tetragonal V3Ga (space group P4/mmm) was studied in DFT (r2SCAN), where its interband ε2 (3 eV) equals 19 and its interband ε2 (5 eV) equals 8.5.
Within DFT (r2SCAN), tetragonal LaCuAs2 (space group P4/nmm) is found to have an interband ε2 (0.5 eV) of 30, an interband ε2 (0.75 eV) of 12, an interband ε2 (1 eV) of 9.0, an interband ε2 (1.25 eV) of 8.4, an interband ε2 (1.5 eV) of 7.4 and an interband ε2 (2 eV) of 9.9.
orthorhombic NbSnSb (space group Fddd) was studied in DFT (r2SCAN), where its interband ε2 (3 eV) equals 24 and its interband ε2 (5 eV) equals 14.
Within DFT (r2SCAN), NiCu5Au4 (space group P4/mmm) is found to have an interband ε2 (0.5 eV) of 93, an interband ε2 (0.75 eV) of 47, an interband ε2 (1 eV) of 23, an interband ε2 (1.25 eV) of 18, an interband ε2 (1.5 eV) of 13 and an interband ε2 (2 eV) of 11.
Within DFT (r2SCAN), Sc2CoNi3 (space group R-3m) is found to have an interband ε2 (0.5 eV) of 84, an interband ε2 (0.75 eV) of 71, an interband ε2 (1 eV) of 44, an interband ε2 (1.25 eV) of 35, an interband ε2 (1.5 eV) of 37 and an interband ε2 (2 eV) of 24.
Within DFT (r2SCAN), orthorhombic YRh5Si2 (space group Immm) is found to have an interband ε2 (0.5 eV) of 86, an interband ε2 (0.75 eV) of 53, an interband ε2 (1 eV) of 47, an interband ε2 (1.25 eV) of 34, an interband ε2 (1.5 eV) of 28 and an interband ε2 (2 eV) of 20.
Within DFT (r2SCAN), orthorhombic Ni4Pd2Pt (space group Cmmm) is found to have an interband ε2 (0.5 eV) of 122, an interband ε2 (0.75 eV) of 66, an interband ε2 (1 eV) of 43, an interband ε2 (1.25 eV) of 34, an interband ε2 (1.5 eV) of 30 and an interband ε2 (2 eV) of 17.
Within DFT (r2SCAN), monoclinic Y3In2Al4 (space group C2/m) is found to have an interband ε2 (0.5 eV) of 27, an interband ε2 (0.75 eV) of 25, an interband ε2 (1 eV) of 27, an interband ε2 (1.25 eV) of 26, an interband ε2 (1.5 eV) of 23 and an interband ε2 (2 eV) of 21.
Within DFT (r2SCAN), tetragonal CaVMnP2 (space group I-4m2) is found to have an interband ε2 (3 eV) of 9.9 and an interband ε2 (5 eV) of 10.
CaSc4In5 (space group P4/mmm) was studied in DFT (r2SCAN), where its interband ε2 (0.5 eV) equals 42, its interband ε2 (0.75 eV) equals 33, its interband ε2 (1 eV) equals 36, its interband ε2 (1.25 eV) equals 37, its interband ε2 (1.5 eV) equals 28 and its interband ε2 (2 eV) equals 20.
La8Ge3Te4S (space group R-3m) was studied in r²SCAN+rVV10, where its interband ε2 (3 eV) equals 7.9 and its interband ε2 (5 eV) equals 8.7.
tetragonal Ti3Ni5 (space group P4/mmm) was studied in DFT (r2SCAN), where its interband ε2 (0.5 eV) equals 65, its interband ε2 (0.75 eV) equals 25, its interband ε2 (1 eV) equals 15, its interband ε2 (1.25 eV) equals 13, its interband ε2 (1.5 eV) equals 14 and its interband ε2 (2 eV) equals 22.
hexagonal ScRhAl (space group P-62m) was studied in DFT (r2SCAN), where its interband ε2 (3 eV) equals 16 and its interband ε2 (5 eV) equals 8.2.
Within DFT (r2SCAN), orthorhombic Ti2Au8Al (space group Immm) is found to have an interband ε2 (3 eV) of 21 and an interband ε2 (5 eV) of 7.7.
Within DFT (r2SCAN), tetragonal SmRe4Si2 (space group P42/mnm) is found to have an interband ε2 (0.5 eV) of 22, an interband ε2 (0.75 eV) of 17, an interband ε2 (1 eV) of 22, an interband ε2 (1.25 eV) of 20, an interband ε2 (1.5 eV) of 19 and an interband ε2 (2 eV) of 20.
Within DFT (r2SCAN), monoclinic Ca3Cu2Sn4 (space group C2/m) is found to have an interband ε2 (0.5 eV) of 23, an interband ε2 (0.75 eV) of 15, an interband ε2 (1 eV) of 12, an interband ε2 (1.25 eV) of 15, an interband ε2 (1.5 eV) of 17 and an interband ε2 (2 eV) of 19.
Within DFT (r2SCAN), tetragonal CaCo4Sn6 (space group I-42m) is found to have an interband ε2 (0.5 eV) of 24, an interband ε2 (0.75 eV) of 6.9, an interband ε2 (1 eV) of 10, an interband ε2 (1.25 eV) of 17, an interband ε2 (1.5 eV) of 19 and an interband ε2 (2 eV) of 23.
Within DFT (r2SCAN), orthorhombic Ho3Ag4Sn4 (space group Immm) is found to have an interband ε2 (3 eV) of 20 and an interband ε2 (5 eV) of 7.2.
monoclinic Sr2Pd6Sb (space group C2/m) was studied in DFT (r2SCAN), where its interband ε2 (0.5 eV) equals 59, its interband ε2 (0.75 eV) equals 35, its interband ε2 (1 eV) equals 29, its interband ε2 (1.25 eV) equals 24, its interband ε2 (1.5 eV) equals 19 and its interband ε2 (2 eV) equals 14.
hexagonal Ca3IrIn3Ge2 (space group P-62m) was studied in DFT (r2SCAN), where its interband ε2 (3 eV) equals 13 and its interband ε2 (5 eV) equals 6.1.
Hf3ZrAg2 (space group P4mm) was studied in DFT (r2SCAN), where its interband ε2 (3 eV) equals 18 and its interband ε2 (5 eV) equals 6.5.
orthorhombic Ca2Zn2Sn (space group Cmmm) was studied in DFT (r2SCAN), where its interband ε2 (0.5 eV) equals 28, its interband ε2 (0.75 eV) equals 21, its interband ε2 (1 eV) equals 18, its interband ε2 (1.25 eV) equals 19, its interband ε2 (1.5 eV) equals 28 and its interband ε2 (2 eV) equals 12.
Within DFT (r2SCAN), orthorhombic Ho3Cu4Ge4 (space group Immm) is found to have an interband ε2 (0.5 eV) of 37, an interband ε2 (0.75 eV) of 21, an interband ε2 (1 eV) of 14, an interband ε2 (1.25 eV) of 14, an interband ε2 (1.5 eV) of 15 and an interband ε2 (2 eV) of 18.
orthorhombic Hf2ZrSe (space group Cmcm) was studied in DFT (r2SCAN), where its interband ε2 (0.5 eV) equals 53, its interband ε2 (0.75 eV) equals 41, its interband ε2 (1 eV) equals 36, its interband ε2 (1.25 eV) equals 32, its interband ε2 (1.5 eV) equals 29 and its interband ε2 (2 eV) equals 24.